Calculated properties

When Li1 P1 Sn1 (space group R3m) is calculated with the RPA on parting layers (on PBEsol's orbitals, with r2SCAN+rVV10's spacing and relaxation), the RPA exfoliation energy is 48.3 meV/Å². When Li1 S2 Sb1 (space group Pnma) is calculated with the RPA on parting layers (on PBEsol's orbitals, with r2SCAN's spacing and relaxation), the RPA exfoliation energy is 45.8 meV/Å². We ran the RPA on parting layers (on PBEsol's orbitals, with r2SCAN+rVV10's spacing and relaxation) on F1 O4 Se1 V1 (space group P2<sub>1</sub>) and found that its RPA exfoliation energy is 24.9 meV/Å². We ran the RPA on parting layers (on PBEsol's orbitals, with r2SCAN+rVV10's spacing and relaxation) on Na4Sn3GeP4 (space group P3m1) and found that its RPA exfoliation energy is 69.8 meV/Å². We ran the RPA on parting layers (on PBEsol's orbitals, with optB86b-vdW's spacing and relaxation) on Ge1 S1 (space group P6<sub>3</sub>mc) and found that its RPA exfoliation energy is 22.3 meV/Å². When TlO(OH) (space group Cmc21) is calculated with the RPA on parting layers (on PBEsol's orbitals, with r2SCAN+rVV10's spacing and relaxation), the RPA exfoliation energy is 44.9 meV/Å². We ran the RPA on parting layers (on PBEsol's orbitals, with r2SCAN+rVV10's spacing and relaxation) on H1 Mo1 N3 Si1 (space group R3m) and found that its RPA exfoliation energy is 28.1 meV/Å². When Bi1 La1 O1 S2 (space group P2<sub>1</sub>/m) is calculated with the RPA on parting layers (on PBEsol's orbitals, with r2SCAN+rVV10's spacing and relaxation), the RPA exfoliation energy is 32.9 meV/Å². When Po1 Te2 (space group P-3m1) is calculated with the RPA on parting layers (on PBEsol's orbitals, with r2SCAN+D4's spacing and relaxation), the RPA exfoliation energy is 21.3 meV/Å². We ran the RPA on parting layers (on PBEsol's orbitals, with r2SCAN+rVV10's spacing and relaxation) on As1 O10 V3 (space group P-4m2) and found that its RPA exfoliation energy is 17.1 meV/Å². We ran the RPA on parting layers (on PBEsol's orbitals, with r2SCAN+rVV10's spacing and relaxation) on F8 Hf1 Sn2 (space group C2/m) and found that its RPA exfoliation energy is 9.0 meV/Å². When H5 Mo2 N8 O2 Re3 (space group Cm) is calculated with the RPA on parting layers (on PBEsol's orbitals, with r2SCAN+rVV10's spacing and relaxation), the RPA exfoliation energy is 96.7 meV/Å². We ran the RPA on parting layers (on PBEsol's orbitals, with r2SCAN+rVV10's spacing and relaxation) on Br4 Nb1 O1 Rb1 (space group C2) and found that its RPA exfoliation energy is 10.8 meV/Å². When H1 O3 P1 Sn1 (space group Cc) is calculated with the RPA on parting layers (on PBEsol's orbitals, with r2SCAN+rVV10's spacing and relaxation), the RPA exfoliation energy is 15.6 meV/Å². When chalcostibite CuSbS<sub>2</sub> is calculated with the RPA on parting layers (on PBEsol's orbitals, with r2SCAN+D4's spacing and relaxation), the RPA exfoliation energy is 50.2 meV/Å². We ran the RPA on parting layers (on PBEsol's orbitals, with r2SCAN+rVV10's spacing and relaxation) on Cl4 Na1 O1 Ta1 (space group C2) and found that its RPA exfoliation energy is 10.1 meV/Å².